OFR2 predicts that AuHf3N [Pm-3m] (+2% biaxial (110) strain at constant perpendicular cell length) has a calculated band gap of 0.0 eV.